Within hybrid DFT (HSE06), Al2In4PAs5 (P1) is found to have an energy of mixing from In6PAs5 and Al6PAs5 in the R3 structure of 7.194 meV/atom.